Computed values

ZrNbV4 (space group F-43m), -1% uniaxial strain along [111] by PET-OMAD-S (machine-learned potential) -> strain energy 0.141 meV per atom, uniaxial stress (tension positive) -0.275 GPa
Sn3AsO4F3 (space group R3, rhombohedral) by SevenNet-l3i5 (machine-learned potential) -> heat of formation -1.7 eV atom⁻¹
InCuSb (space group Fmmm, orthorhombic) by PBEsol -> density 8.232 g/cc, mean NN distance 2.794 Å, unit-cell edge length a 5.318 Å, unit cell dimension b 9.256 Å, unit cell dimension c 9.840 Å, mean bond length between the Cu site and its 10 nearest neighbours 2.821 Å
Rh2Re (space group Cmcm, orthorhombic), at a pressure of 7.5 GPa by r2SCAN+SOC -> volume per atom 14 Å³/atom
Mo2AlSb3 (space group P-4m2) by TASK -> D(E) averaged from about 0.2 eV below to about 0.2 eV above EF 0.334 states/eV per atom, spin polarization ratio near the Fermi energy 49.47 %, max. atomic spin moment ms 0.889 μB
wurtsalt ZrZnN2, at a pressure of 2.5 GPa by WC -> calculated lowest direct band-gap energy E_dir 2.663 eV
CsAuSe2O8 (space group P-1) by WC (remark: doubtful: it includes the strain energy of another functional's geometry) -> heat of formation -0.7 eV atom⁻¹
K4IClBr2 (space group I-4, tetragonal), (001) plane strained biaxially by +2.25% by evGW0@r2SCAN -> calculated lowest direct band-gap energy E_dir 7.176 eV
Mn2N (space group P63/mmc, hexagonal), at a pressure of 2 GPa by PET-OMat-S (machine-learned potential) (remark: without LO-TO splitting) -> maximum zone-center phonon frequency (no LO-TO splitting) 570 cm^-1
SnAlMo4C2 (space group P-6m2, hexagonal), fixed Nb4AlSnC2 cell by r2SCAN -> mean NN distance 2.357 Å, mean bond length between the Mo site and its 3 nearest neighbours 2.151 Å
PdPtTi6 (space group Pm-3, cubic) by PET-OMAD-S (machine-learned potential) -> heat of formation -0.5 eV atom⁻¹
MgNiAl2 (space group Cmcm) by r2SCAN -> D(E) averaged from about 0.2 eV below to about 0.2 eV above EF 0.338 states/eV per atom, Hill-averaged shear modulus GH 48.72 GPa, VRH-averaged elastic modulus E 124.9 GPa, Hill-averaged Poisson ratio 0.282, polycrystalline longitudinal elastic wave velocity vl 6.606 km s⁻¹, transverse elastic wave velocity in the polycrystal 3.642 km s⁻¹
VTi2Si2 (space group P4/mbm, tetragonal) by PBEsol -> D(E) averaged from about 0.2 eV below to about 0.2 eV above EF 0.543 states/eV per atom
LiNbO3-type SnZnO3, +2.25% [0001] uniaxial strain by MN15-L -> calculated band gap Eg 2.1 eV [lab value: unstrained SnZnO3 (R3c): band gap 3.4 eV]
HfSi4C5 (space group P3m1, trigonal) by SCAN+rVV10 -> volume per atom 11 Å³/atom
Sc3AlN4 (space group Cmmm), -0.5% biaxial strain in the (001) plane by r2SCAN -> strain energy 0.979 meV per atom, half-trace of the in-plane stress tensor (compression negative) -2.555 GPa
Ni2PtMo (space group I-4m2, tetragonal) by PBEsol (remark: without LO-TO splitting) -> maximum zone-center phonon frequency (no LO-TO splitting) 251 cm^-1
V4Mg2CN (space group P-3m1, trigonal) by MACE-MPA-0 (machine-learned potential) -> bulk modulus B0 119 GPa
Cd2ZnC3N6 (space group C2/m, monoclinic), (010) in-plane biaxial strain of +2%, no out-of-plane cell relaxation by LDA -> calculated band gap Eg 1.9 eV
PdNiLa2 (space group P4/mmm, tetragonal) by LDA -> volume per atom 22 Å³/atom
HgCdSTe (space group Pmm2, orthorhombic), (001) plane strained biaxially by +1.6% by r2SCAN -> strain energy 1.887 meV per atom, half-trace of the in-plane stress tensor (compression negative) 0.619 GPa
TeSe2 (space group R-3m, rhombohedral) by HSE06+D3 -> volume per atom 28 Å³/atom
AuAg3TeSe (space group R3, rhombohedral), (0001) plane strained biaxially by -1.6% by PET-MAD-S 1.6 (machine-learned potential) (remark: without LO-TO splitting) -> maximum zone-center phonon frequency (no LO-TO splitting) 189 cm^-1
ZrBa2Li2S5 (space group C2/m, monoclinic) by PBEsol (remark: without LO-TO splitting) -> maximum zone-center phonon frequency (no LO-TO splitting) 458 cm^-1
MoSi2C3 (space group P3m1, trigonal) by HSEsol -> calculated band gap Eg 0.0 eV
ordered Ga0.25Al0.75As (space group P-43m, cubic) by SCAN+rVV10 -> volume per atom 23 Å³/atom
PtGe4S2Se3 (space group R3m, rhombohedral) by PBEsol -> density 6.763 g/cc, mean NN distance 2.655 Å, unit-cell edge length a 3.848 Å, unit cell dimension c 45.18 Å, mean bond length between the Pt site and its 3 nearest neighbours 2.518 Å
AgFr2AsCl6 (space group Fm-3m, cubic), (001) in-plane biaxial strain of +2.4%, no out-of-plane cell relaxation by r2SCAN -> mean NN distance 2.802 Å, shortest Ag–neighbor distance in the first coordination shell 2.711 Å, maximum first-shell bond length around silver 2.839 Å
Ga2Zn4ZrSc (space group P-6m2, hexagonal) by MACE-MPA-0 (machine-learned potential) -> bulk modulus B0 83 GPa
GaZn2Sc3 (space group P-3m1, trigonal) by BLYP -> calculated band gap Eg 0.0 eV
Au (space group Fm-3m), +1% uniaxial strain along [110] by r2SCAN -> λe-ph 0.213, electron mean free path at 300 K 30.29 nm [lab value: unstrained Au (Fm-3m): electron–phonon coupling constant 0.13 (femtosecond pump-probe reflectivity)]
L12 CdPt3, (001) plane strained biaxially by +0.8% by PBEsol -> D(E) averaged from about 0.2 eV below to about 0.2 eV above EF 0.903 states/eV per atom, average vF 4.374 10⁵ m/s, strain energy 1.194 meV per atom, half-trace of the in-plane stress tensor (compression negative) 1.454 GPa